DFT results

According to DFT (r2SCAN), Ba3ScHf2O9 (P-3m1) has a barium 5d density of states at the Fermi energy per eV per barium atom of 0.033, a scandium 3d density of states at the Fermi energy per eV per scandium atom of 0.011, a hafnium 5d density of states at the Fermi energy per eV per hafnium atom of 0.009 and an oxygen 2p density of states at the Fermi energy per eV per oxygen atom of 0.60.
According to DFT (r2SCAN), La2RhPd3Ge4 (P-4m2) has a lanthanum 5d density of states at the Fermi energy per eV per lanthanum atom of 0.68, a lanthanum 4f density of states at the Fermi energy per eV per lanthanum atom of 0.076, a rhodium 4d density of states at the Fermi energy per eV per rhodium atom of 0.96, a palladium 4d density of states at the Fermi energy per eV per palladium atom of 0.28, a germanium 4s density of states at the Fermi energy per eV per germanium atom of 0.045 and a germanium 4p density of states at the Fermi energy per eV per germanium atom of 0.42.
According to DFT (r2SCAN), YSc3Zn2 (Pmc21) has an yttrium 4d density of states at the Fermi energy per eV per yttrium atom of 0.63, a scandium 3d density of states at the Fermi energy per eV per scandium atom of 0.51 and a zinc 3d density of states at the Fermi energy per eV per zinc atom of 0.013.
At the r2SCAN+U level, CaNiO3 (R-3c) shows a calcium 3d density of states at the Fermi energy per eV per calcium atom of 0.040, a nickel 3d density of states at the Fermi energy per eV per nickel atom of 0.12 and an oxygen 2p density of states at the Fermi energy per eV per oxygen atom of 0.45.
According to DFT (r2SCAN), V5NiRh4 (Pmmm) has a vanadium 3d density of states at the Fermi energy per eV per vanadium atom of 1.10, a nickel 3d density of states at the Fermi energy per eV per nickel atom of 0.70 and a rhodium 4d density of states at the Fermi energy per eV per rhodium atom of 0.35.
According to DFT (r2SCAN), Sc4RhIn12 (Im-3m) has a scandium 3d density of states at the Fermi energy per eV per scandium atom of 0.62, a rhodium 4d density of states at the Fermi energy per eV per rhodium atom of 0.28, an indium 5s density of states at the Fermi energy per eV per indium atom of 0.056 and an indium 5p density of states at the Fermi energy per eV per indium atom of 0.17.
At the DFT (r2SCAN) level, Pd2Ag2AuIn2 (C2/m) shows a palladium 4d density of states at the Fermi energy per eV per palladium atom of 0.22, a silver 4d density of states at the Fermi energy per eV per silver atom of 0.052, a gold 5d density of states at the Fermi energy per eV per gold atom of 0.071, an indium 5s density of states at the Fermi energy per eV per indium atom of 0.12 and an indium 5p density of states at the Fermi energy per eV per indium atom of 0.38.
At the DFT (r2SCAN) level, Ba2Ag3In5 (P-4m2) shows a barium 5d density of states at the Fermi energy per eV per barium atom of 0.52, a silver 4d density of states at the Fermi energy per eV per silver atom of 0.050, an indium 5s density of states at the Fermi energy per eV per indium atom of 0.072 and an indium 5p density of states at the Fermi energy per eV per indium atom of 0.47.
According to r2SCAN+rVV10, Ca7Bi3N2 (I4/mmm) has a calcium 3d density of states at the Fermi energy per eV per calcium atom of 0.10, a bismuth 6s density of states at the Fermi energy per eV per bismuth atom of 0.003, a bismuth 6p density of states at the Fermi energy per eV per bismuth atom of 0.58 and a nitrogen 2p density of states at the Fermi energy per eV per nitrogen atom of 0.35.
At the DFT (r2SCAN) level, VCu4ZnAl2 (P4/mmm) shows a vanadium 3d density of states at the Fermi energy per eV per vanadium atom of 0.96, a copper 3d density of states at the Fermi energy per eV per copper atom of 0.073, a zinc 3d density of states at the Fermi energy per eV per zinc atom of 0.006 and an aluminum 3p density of states at the Fermi energy per eV per aluminum atom of 0.23.
According to DFT (r2SCAN), ZrCu8In3 (P3m1) has a zirconium 4d density of states at the Fermi energy per eV per zirconium atom of 1.09, a copper 3d density of states at the Fermi energy per eV per copper atom of 0.086, an indium 5s density of states at the Fermi energy per eV per indium atom of 0.079 and an indium 5p density of states at the Fermi energy per eV per indium atom of 0.31.
At the DFT (r2SCAN) level, Ce4Pd10In21 (C2/m) shows a cerium 5d density of states at the Fermi energy per eV per cerium atom of 0.52, a cerium 4f density of states at the Fermi energy per eV per cerium atom of 0.41, a palladium 4d density of states at the Fermi energy per eV per palladium atom of 0.16, an indium 5s density of states at the Fermi energy per eV per indium atom of 0.050 and an indium 5p density of states at the Fermi energy per eV per indium atom of 0.24.
According to DFT (r2SCAN), Y4RuCu2Zn (R-3m) has an yttrium 4d density of states at the Fermi energy per eV per yttrium atom of 0.77, a ruthenium 4d density of states at the Fermi energy per eV per ruthenium atom of 0.43, a copper 3d density of states at the Fermi energy per eV per copper atom of 0.14 and a zinc 3d density of states at the Fermi energy per eV per zinc atom of 0.014.
At the DFT (r2SCAN) level, Fe2TaSi (Cmcm) shows an iron 3d density of states at the Fermi energy per eV per iron atom of 0.74, a tantalum 5d density of states at the Fermi energy per eV per tantalum atom of 0.78 and a silicon 3p density of states at the Fermi energy per eV per silicon atom of 0.14.
According to DFT (r2SCAN), LaPd2PtGe (I4mm) has a lanthanum 5d density of states at the Fermi energy per eV per lanthanum atom of 0.57, a lanthanum 4f density of states at the Fermi energy per eV per lanthanum atom of 0.090, a palladium 4d density of states at the Fermi energy per eV per palladium atom of 0.27, a platinum 5d density of states at the Fermi energy per eV per platinum atom of 0.23, a germanium 4s density of states at the Fermi energy per eV per germanium atom of 0.048 and a germanium 4p density of states at the Fermi energy per eV per germanium atom of 0.52.
At the DFT (r2SCAN) level, VCu4Au5 (P4/mmm) shows a vanadium 3d density of states at the Fermi energy per eV per vanadium atom of 1.09, a copper 3d density of states at the Fermi energy per eV per copper atom of 0.095 and a gold 5d density of states at the Fermi energy per eV per gold atom of 0.097.
At the DFT (r2SCAN) level, Fe3Co (Cmmm) shows an iron 3d density of states at the Fermi energy per eV per iron atom of 0.34 and a cobalt 3d density of states at the Fermi energy per eV per cobalt atom of 0.22.
At the DFT (r2SCAN) level, CuAg4In (P4/mmm) shows a copper 3d density of states at the Fermi energy per eV per copper atom of 0.091, a silver 4d density of states at the Fermi energy per eV per silver atom of 0.048, an indium 5s density of states at the Fermi energy per eV per indium atom of 0.11 and an indium 5p density of states at the Fermi energy per eV per indium atom of 0.39.
According to DFT (r2SCAN), Sr2Ir3AuSb4 (P-4m2) has a strontium 4d density of states at the Fermi energy per eV per strontium atom of 0.34, an iridium 5d density of states at the Fermi energy per eV per iridium atom of 0.58, a gold 5d density of states at the Fermi energy per eV per gold atom of 0.13, an antimony 5s density of states at the Fermi energy per eV per antimony atom of 0.035 and an antimony 5p density of states at the Fermi energy per eV per antimony atom of 0.35.
At the DFT (r2SCAN) level, NdMn4Al8 (I4/mmm) shows a neodymium 5d density of states at the Fermi energy per eV per neodymium atom of 0.31, a manganese 3d density of states at the Fermi energy per eV per manganese atom of 0.54 and an aluminum 3p density of states at the Fermi energy per eV per aluminum atom of 0.14.
At the DFT (r2SCAN) level, Y4Pt3Cu (Pmm2) shows an yttrium 4d density of states at the Fermi energy per eV per yttrium atom of 0.82, a platinum 5d density of states at the Fermi energy per eV per platinum atom of 0.12 and a copper 3d density of states at the Fermi energy per eV per copper atom of 0.059.
According to DFT (r2SCAN), TaVGaC (P63mc) has a tantalum 5d density of states at the Fermi energy per eV per tantalum atom of 0.47, a vanadium 3d density of states at the Fermi energy per eV per vanadium atom of 1.09, a gallium 4s density of states at the Fermi energy per eV per gallium atom of 0.005, a gallium 4p density of states at the Fermi energy per eV per gallium atom of 0.13 and a carbon 2p density of states at the Fermi energy per eV per carbon atom of 0.052.
At the DFT (r2SCAN) level, MgHf4GaC2 (P-6m2) shows a hafnium 5d density of states at the Fermi energy per eV per hafnium atom of 0.57, a gallium 4s density of states at the Fermi energy per eV per gallium atom of 0.025, a gallium 4p density of states at the Fermi energy per eV per gallium atom of 0.19 and a carbon 2p density of states at the Fermi energy per eV per carbon atom of 0.070.
According to DFT (r2SCAN), ZrCrB2 (Amm2) has a zirconium 4d density of states at the Fermi energy per eV per zirconium atom of 0.067, a chromium 3d density of states at the Fermi energy per eV per chromium atom of 0.25 and a boron 2p density of states at the Fermi energy per eV per boron atom of 0.007.